Computed values

When a Ga atom (bonded to 5 O; 2.66 Å from the defect) at an O vacancy holding one H (charge -1; as H on metal; the missing O was bonded to 1 In, 2 Ga and 1 Zn; nearest metals Ga at 1.3 Å, In at 1.7 Å, Zn at 2.7 Å, Ga at 3.1 Å and Zn at 3.3 Å) in amorphous multicomponent oxide with In, Ga and Zn cations in a mole ratio of 2:1:3 is calculated with HSE06 on r²SCAN geometries (remark: such values missed their lab check; a learned potential made the glass; metals trap two of the electrons, and in HSE06 such forms are almost never as stable as charge +1), the ⁷¹Ga quadrupolar coupling constant C_Q is 26.0 MHz.

We ran rev-vdW-DF2 on r²SCAN+rVV10 geometries on one Re atom on free-standing graphene with a four-atom hole (one C and its three neighbours) whose 6 rim atoms each carry one H (remark: the same calculation in r2SCAN+rVV10 missed its lab check; a second code binds it more weakly) and found that its energy at the top of the pass-through barrier, relative to the atom far from the sheet is -1.75 eV.

When lithium on the zinc site in B4 zinc oxide (-1 charge state, excluding phonon scattering by free carriers, isotropic average) is calculated with HSE06 (partly with r²SCAN force constants) + T-matrix and Boltzmann transport (remark: the same calculation in r2SCAN missed its lab check on dopants that give free carriers; the defect's scattering is probably a little low), the critical defect density nc for a 10% loss of lattice thermal conductivity (LTC) at 300 K is 4.6e+19 per cm³ and the critical defect density nc for a 50% loss of lattice thermal conductivity (LTC) at 300 K is 6.2e+20 per cm³.

When the reaction MoO2Cl2 → MoO2Cl* + Cl* at a full inhibitor layer of acetic acid (bound by AcOH → C2H3O2* + ½ H2; 7.4 per nm²) on clean (110) surface of tungsten (supercell area 1.48 nm², p_gas = 10 Pa) is calculated with transition-state theory on rev-vdW-DF2//r²SCAN+rVV10 (remark: not checked against measurements; from a constrained structure, not a true saddle; the inhibitors move aside, over an unknown barrier; with estimated vibrations), the log10 of the reverse rate constant in s⁻¹ at 400 °C is 9.5.

We ran PBE0-D3(BJ)/SMD//B3LYP-D4 on the aqueous cleavage of the Si-O bond of SiF2-O in the ring SiF2O(SiH2O)4 (a cluster model of SiO2) by HF (associative pathway, 3 additional explicit waters, etchant concentration 1 mol/L) (remark: this method missed its lab check) and found that its Gibbs free energy of activation ΔG‡ at 25 °C for the greatest climb from the reactants or any previously reached minimum is 48.8 kJ/mol and its common logarithm of the transition-state theory (TST) rate per bond per second in 1 molar etchant at 25 °C is 4.2.

When Al-terminated Al₃Ta(110) with an adsorbed P atom is calculated with RPBE//rev-vdW-DF2 (remark: the same calculation in rev-vdW-DF2 missed its lab check), the formation energy with PH₃(g) and H₂(g) as reference states is -0.61 eV.

When the splitting of the Ge-Ge bond by aqueous F⁻ in the GeF₃-GeH₃ cluster representing germanium (associative pathway, 3 additional explicit waters, etchant concentration 1 mol/L) is calculated with ωB97M-V/SMD//B3LYP-D4 (remark: this method missed its lab check; in ωB97M-V/SMD it lies below a neighboring minimum, so is no barrier from that side), the Gibbs energy ΔG of the 2-fold H-transfer transition state TS4 referenced to the separate reactants at 25 °C is 121.3 kJ/mol.

We ran PBE0-D3(BJ)//ωB97X-D3(BJ) on gaseous TiHCl (name: chlorohydridotitanium) (remark: the singlet is spin-contaminated, so the true gap is probably about twice this) and found that its relative electronic energy of the singlet (triplet = 0) is 0.40 eV.